Calculated properties

| compound | case | method | remark | ²⁹Si isotropic hf coupling (A_xx + A_yy + A_zz)/3 [MHz] | anisotropic ²⁹Si hyperfine constant b (A∥ = a + 2b) [MHz] |
|---|---|---|---|---|---|
| 4H-silicon carbide | Pd at the Si position (Pd_Si), 4H polytype, charge -2, spin 1, on the hexagonal site of Si, about C3v symmetry, nucleus: Si with 4 C at 1.83 to 1.90 Å, 3.07 Å from the atom with the most spin, mean of 6 alike | HSE | the ground state is unsure; the isotropic part lacks core polarization | 1.98 | -0.25 |